DFT (PBEsol) predicts that PdCu2Al(110) (F-43m, #216) (8.3 Å thick film) has a specific surface energy of 1.59 J m-2. SOGGA gives WFe2Ni(100) (I-4m2, #119) (3.6 Å thick film) a DOS near EF (about ±0.2 eV) of 1.383 states/eV per atom, a DOS spin polarization near EF of -47.21 % and a maximum atom-resolved spin moment of 2.730 Bohr magnetons. r2SCAN meta-GGA predicts that Ni on the Al site (next to 8 Al and 4 Mn) in Mn5Al8 (R3m, #160) (1 of 16 replaced) (remark: doubtful: the cell isn't fully relaxed) has a DOS near EF (about ±0.4 eV) of 0.472 states/eV per atom, a DOS spin polarization near EF of -29.09 %, a total spin magnetic moment of the cell of 29.06 Bohr magnetons and a maximum atom-resolved spin moment of 3.518 Bohr magnetons. PBEsol+SOC predicts that neutral H in an interstitial position in BaZrSiO5 (C2/c, #15) (32 atoms/cell) has a total spin magnetic moment of the cell of 1 Bohr magnetons and a maximum on-site orbital magnetic moment (absolute value) of 0.000 Bohr magnetons. r2SCAN meta-GGA gives Ni on the Co site in HfCo4Ag (F-43m, #216) (1 of 16 replaced) a lattice parameter a of 6.826 Å, a mean distance between the dopant and its 6 nearest neighbours of 2.441 Å and a change in cell volume per atom of -0.194 %. r2SCAN meta-GGA predicts that a neutral vacancy on the Al sublattice (site 3 of 3) in Mg5Al9 (R-3m, #166) (56 atoms/cell) has a DOS near EF (about ±0.4 eV) of 0.388 states/eV per atom. DFT-LDA predicts that Sc2Te3(001) (Fddd, #70) (12.2 Å thick film) has a calculated band-gap energy of 0.60 eV. N12 predicts that Zr2Fe3Si (P6_3/mmc, #194) has a net spin moment of 0.64 μB per atom. r2SCAN meta-GGA predicts that Ti4InGeC2(11-20) (P-6m2, #187) (4.6 Å thick film) has a mean nearest-neighbor separation of 2.215 Å, a z_max − z_min of the slab's atomic positions of 3.231 Å and a shortest interatomic distance of 1.990 Å. GAM predicts that Pd on the Co site (next to 8 Co) in Co3Ga (Fm-3m, #225) (1 of 24 replaced) (remark: doubtful: it includes the strain energy of another functional's geometry) has an energy of substitution of 0.36 eV. DFT (PBEsol) gives neutral N in an interstitial position in TiPd8 (I4/mmm, #139) (27 atoms/cell) a DOS near EF (about ±0.4 eV) of 0.879 states/eV per atom. vdW-DF-C09 predicts that Au4Si (C222_1, #20) has a DOS near EF (about ±0.4 eV) of 0.149 states/eV per atom. r2SCAN meta-GGA gives a neutral vacancy on the Sb sublattice in ZrRh8Sb2 (Immm, #71) (33 atoms/cell) a DOS near EF (about ±0.4 eV) of 0.872 states/eV per atom. DFT-LDA predicts that ScIrBi (F-43m, #216) has a ΔHf of -0.54 eV per atom. optB88-vdW gives Ni on the Hf site (4-fold site) in Hf3Ge2 (P4/mbm, #127) (1 of 18 replaced) (remark: doubtful: it includes the strain energy of another functional's geometry) an energy of substitution of 1.53 eV. optB86b-vdW gives a (100) thin film of YPd2Si2 (thickness ≈ 8 Å, Au substituted for the outermost Pd) (remark: doubtful) a DOS near EF (about ±0.2 eV) of 0.506 states/eV per atom. AM05 predicts that LaUW2B8 (Amm2, #38) (remark: doubtful: it includes the strain energy of another functional's geometry) has a ΔHf of -0.49 eV per atom. r2SCAN meta-GGA gives ScTiCu4In2 (P4/mmm) a DOS near EF (about ±0.4 eV) of 0.582 states/eV per atom. HSE06 hybrid DFT predicts that Pt5NiGe4(010) (Amm2, #38) (5.2 Å thick film) has a calculated band-gap energy of 0.00 eV. r2SCAN meta-GGA predicts that WPd5Cu4(110) (P4/mmm, #123) (5.9 Å thick film) (remark: doubtful) has a DOS near EF (about ±0.2 eV) of 0.592 states/eV per atom. r2SCAN meta-GGA predicts that Hf on the Mo site in NbMo2Si6 (C222, #21) (1 of 8 replaced) has an energy of substitution of 0.08 eV. DFT (PBEsol) gives B on the C site (site 4 of 8) in Ta4MoSi3C8 (P3m1, #156) (1 of 24 replaced) a DOS near EF (about ±0.4 eV) of 0.411 states/eV per atom. DFT-LDA gives As on the Te site (next to 4 Hg) in Hg4Zn2Se3Te3 (Pm, #6) (1 of 6 replaced) a calculated occupied-unoccupied gap of 0.000 eV. r²SCAN+D3(BJ) gives a neutral Xe interstitial in LiZnCl3 (C2/m) (30-atom cell) a maximum change in position of a host atom of 2.055 Å.